First-principles data

crystal & space group & case & functional & remark & dislocation binding energy for a Fermi level 0.57 eV above the valence band maximum, positive if attractive [eV] & dislocation binding energy for a Fermi level 1.74 eV above the valence band maximum, positive if attractive [eV] \\
\hline
SiC & P63mc & interstitial C at the C core of the Frank partial of vacancy type, 4H polytype, Burgers vector 1/4[0001], line along ⟨11-20⟩, fault plane (0001), lowest core structure found, one defect per 12.3 Å of line & DFT (r2SCAN) & this method missed its lab check in Si; the core shifts or is rebuilt, so it depends on the defects' spacing; may include the metastable core's own relaxation & 4.86 & 5.14 \\